Computed values

At the DFT-PBEsol level, In$_{3}$Au$_{4}$Sn (Im$\bar{3}$m, #229) shows a formation energy per atom of -0.08 eV atom⁻¹.

According to PBEsol+D3, Sn6Si3Ge (R3m) (remark: doubtful: it includes the strain energy of another functional's geometry) has a formation energy per atom of 0.11 eV atom⁻¹.

According to DFT-HSE06, Sn$_{3}$PbGe$_{4}$Si$_{4}$ (P1, #1) has a formation energy per atom of 0.13 eV atom⁻¹.

At the MACE-MPA-0 (machine-learned potential) level, AuGeTaO$_{5}$ (C2/c, #15) shows a formation energy per atom of -1.88 eV atom⁻¹.

According to r2SCAN-L, Ca2GaAl (R3m) (remark: doubtful: it includes the strain energy of another functional's geometry) has a formation energy per atom of -0.33 eV atom⁻¹.

According to MACE-MPA-0 (machine-learned potential), PbTa$_{2}$O$_{6}$ (P4/mmm, #123) has a formation energy per atom of -2.68 eV atom⁻¹.

According to DFT-r2SCAN, BaSr$_{2}$TiSn$_{2}$O$_{9}$ (P3m1, #156) has a formation energy per atom of -2.78 eV atom⁻¹.

According to optB88-vdW, La$_{2}$Rh$_{2}$Sb (Immm, #71) has a formation energy per atom of -0.93 eV atom⁻¹.

At the DFT-HSE06 level, MgCd$_{5}$S$_{4}$Te$_{2}$ (P1, #1) shows a formation energy per atom of -0.81 eV atom⁻¹.

At the DFT-r2SCAN level, CsRhS$_{2}$ (Immm, #71) shows a formation energy per atom of -0.83 eV atom⁻¹.

At the MACE-MPA-0 (machine-learned potential) level, Ta3Nb3Ir2 (R32) shows a formation energy per atom of -0.43 eV atom⁻¹.

At the WC level, TiW$_{2}$N$_{3}$ (P6$_{3}$mc, #186) (remark: doubtful: it includes the strain energy of another functional's geometry) shows a formation energy per atom of -0.64 eV atom⁻¹.